Calculated properties

crystal  symmetry  case  functional  remark  result
MoTaN<sub>2</sub>  Pmmn  -  DFT (r2SCAN)  -  density 12.25 g/cm3; energy above the convex hull of competing phases 211 meV atom⁻¹; E<sub>coh</sub> 6.53 eV atom⁻¹; density of states at the Fermi level 0.60 per eV per atom
ZnMgSeS  P3m1  Ag on the Mg site  r²SCAN, against HSE06's band edges  -  E<sub>A</sub> − E<sub>V</sub> 0.89 eV; depth of the deepest CTL from the closest band edge 0.89 eV
Ga32Al15AsO72  P3  -  DFT (r2SCAN)  -  net magnetization 0.00 μ_B/atom
GaPrBa<sub>2</sub>S<sub>5</sub>  Ima2  (110) face  DFT (r2SCAN)  -  γ<sub>surf</sub> 0.64 J/m2
Ga<sub>3</sub>Ni<sub>2</sub>  P-3m1  -  DFT (r2SCAN)  -  elongation of the equilibrium crystal shape 1.13; flatness of the equilibrium crystal habit 1; Wulff area ratio A<sub>hkl</sub>/A<sub>total</sub> for the dominant form 48 %; ⟨γ⟩_Wulff 1.43 J/m2; energy of formation for a particle 5 nanometres in size -0.268 eV atom⁻¹; degree of sphericity of the equilibrium crystal habit 0.92
rock-salt CdTe  Fm-3m  (311) surface  r²SCAN+rVV10  perhaps lowered by a distortion  γ<sub>surf</sub> 0.40 J/m2
MgRb<sub>2</sub>O<sub>2</sub>  Ibam  (110) face  HSE06, as a correction to r²SCAN+rVV10  -  HSE06-calculated ionization energy (IE) 2.11 eV; electron affinity (EA) from the HSE06 hybrid functional -2.00 eV
Ca15SnGe16O48  Cm  (22-1) surface  DFT (r2SCAN)  -  γ<sub>surf</sub> 1.26 J/m2
Ta<sub>3</sub>Hf<sub>2</sub>Si<sub>4</sub>  Pnma  -  DFT (r2SCAN)  -  V/N 16.2 Å^3/atom
Rb<sub>3</sub>Se<sub>2</sub>H  P2<sub>1</sub>/c  (011) face  r²SCAN+rVV10  -  ionization potential (IP) 2.88 eV
BiYLa  P4/nmm  -  DFT (r2SCAN)  -  surface energy γ of the lowest-energy face in its most stable termination 0.57 J/m2; work function of the most stable termination of the lowest-energy surface 2.37 eV
HgGa4P4Se  R3m  Ag on Hg's site  a hydrogen-like model (on r²SCAN's band mass)  a hydrogen-like estimate  E<sub>A</sub> − E<sub>V</sub> 0.05 eV; depth of the deepest CTL from the closest band edge 0.05 eV